r2SCAN meta-GGA predicts that the 197Au Mössbauer spectrum of Sr3Au2Ga9 (Immm) has a quadrupole splitting (Au) of -0.95 mm/s, a field gradient Vzz (Au) of -8.37 ×10²¹ V/m² and a field gradient's asymmetry (Au) of 0.69.
r2SCAN+rVV10 predicts that the Na(110)/TiO₂(110) (rutile structure) interface (remark: this method failed its lab check) has a work of separation of 1.43 J/m², a work of adhesion (at most twice the metal's surface energy) of 0.53 J/m² and a contact angle of 0 degrees.